First-principles data

Zn on Si's site next to interstitial Fe in diamond cubic Si [Fd-3m] (charge 0, spin 2, about Cs symmetry, nucleus: Si with 4 Si at 2.34 to 2.36 Å, 4.81 Å from the atom with the most spin, mean of 2 alike) was studied in HSE06 (remark: the isotropic part lacks core polarization), where its A_iso(²⁹Si) equals -6.38 MHz and its silicon-29 dipolar hyperfine coupling constant (A∥ − A_iso)/2 equals -1.35 MHz.